DFT results

1. freestanding (001)-oriented Hf$_{0.5}$Zr$_{0.5}$O$_2$ thin film 6 cation layers thick, cut from the ferroelectric orthorhombic Pca2_1 phase, polar axis c, Hf and Zr in alternating planes, 1×2 cell, with 2 OH⁻ on the positive face and 2 H⁺ on the negative face, doped with 2 Sm for Hf and 1 O vacancy per 53 Å² cell, dopants in the outermost cation layer at the negative face: r2SCAN on r2SCAN+rVV10 geometries (remark: not checked against measurements; includes a lasting rearrangement of the host) samarium dissolution energy (bixbyite Sm$_2$O$_3$ in, monoclinic HfO$_2$ out) -0.485 eV per Sm
2. a free-standing (001) film of 6 cation layers cut from polar orthorhombic (Pca21) ZrO2, polar axis c, 1×2 cell, with 2 × (OH⁻ added on the positive face and H⁺ added on the negative face), doped with 2 Sm for Zr and 1 O vacancy per 53 Å² cell, dopants in the outermost cation layer at the polarization's positive face: r2SCAN+rVV10 (remark: not checked against measurements; includes a lasting rearrangement of the host) samarium dissolution energy (bixbyite Sm$_2$O$_3$ in, monoclinic ZrO$_2$ out) -0.469 eV per Sm
3. free-standing ($\bar{1}$11) slab of monoclinic (P21/c) HfO$_2$ with 6 cation layers, 2 substitutional Sm (Hf site, second cation layer) and 1 V_O per 44 Å² supercell, clean slab: one-shot HSE06 on r2SCAN+rVV10 orbitals and geometries (remark: not checked against measurements; includes a move of the O vacancy to the surface) samarium dissolution energy (bixbyite Sm$_2$O$_3$ in, monoclinic HfO$_2$ out) 0.394 eV per Sm